Calculated properties

With GGA-PBEsol, we obtain for Cu₄PtNb [F4̄3m] (biaxially strained by +0.8% in the (110) plane) (remark: without LO-TO splitting) a top zone-centre optical mode of 381 1/cm.

With MACE-MPA-0 (machine-learned potential), we obtain for Zr₂HfN [C2] (uniaxial strain ε = +1% along [100]) (remark: without LO-TO splitting) a top zone-centre optical mode of 469 1/cm.

Calculations on YAgOS [R-3m] (on the lattice of YAgOSe) with r²SCAN (remark: without LO-TO splitting) yield a top zone-centre optical mode of 474 1/cm.

Calculations on Ga2AlN2Sb [P3m1] with r²SCAN (remark: without LO-TO splitting) yield a top zone-centre optical mode of 742 1/cm.